Crystal & Symmetry & System & Functional & Remark & Result \\
\hline
Zr3CN2 & P-3m1, no. 164 & Zr-site Pb (next to 6 N), 1 of 12 replaced & GGA-PBE & - & density of states within about 0.4 eV of the Fermi energy 0.245 states/eV per atom \\
WNbO4 & P-6m2, no. 187 & - & optB86b-vdW & doubtful & density of states within about 0.4 eV of the Fermi energy 0.328 states/eV per atom \\
NaLiSc2Te4 & P4/mmm & Br substituting for Te (next to 2 Na and 4 Sc), 25% Br & SCAN & doubtful & density of states within about 0.4 eV of the Fermi energy 0.321 states/eV per atom \\
ThCoSn & P-62m & - & GGA-PBEsol & - & density of states within about 0.4 eV of the Fermi energy 0.532 states/eV per atom \\
Fe3Ge2 & P-6m2, no. 187 & Fe-site Al (next to 6 Fe and 5 Ge), 16.7% Al doping & DFT-LDA & - & density of states within about 0.4 eV of the Fermi energy 0.838 states/eV per atom; DOS spin polarization near EF -29.37 %; total spin moment ms of the cell 6.992 μB; largest local magnetic moment (spin contribution) 2.029 μB \\
BaFe2Al9 & P6/mmm, no. 191 & - & MS2 & doubtful & density of states within about 0.4 eV of the Fermi energy 0.500 states/eV per atom \\
AuCu2Bi3 & P-3m1, no. 164 & Cu-site Li (next to 2 Au and 6 Bi), 25% Li doping & GGA-PBE & - & density of states within about 0.4 eV of the Fermi energy 0.462 states/eV per atom \\
rock-salt ScP & Fm-3m & - & GGA-PBE & doubtful & density of states within about 0.4 eV of the Fermi energy 0.134 states/eV per atom \\
TaMoTe4 & P-6m2 & neutral Te-on-Mo antisite, 24-atom cell & vdW-DF-C09 & doubtful & density of states within about 0.4 eV of the Fermi energy 0.681 states/eV per atom \\
Ti4Ru5Ni & P4/mmm, no. 123 & Ru-site Fe (next to 4 Ni, 6 Ru and 4 Ti), 10% Fe doping & GGA-PBE & - & density of states within about 0.4 eV of the Fermi energy 0.684 states/eV per atom; DOS spin polarization near EF -25.34 %; total spin moment ms of the cell 4.552 μB; largest local magnetic moment (spin contribution) 2.416 μB \\
Si4C3Ge & P-43m & - & r²SCAN & doubtful & density of states within about 0.4 eV of the Fermi energy 0.089 states/eV per atom \\
Nb2CAs MAX phase & P63/mmc & Ge substituting for As, 1 in 8 & r²SCAN & - & density of states within about 0.4 eV of the Fermi energy 0.331 states/eV per atom \\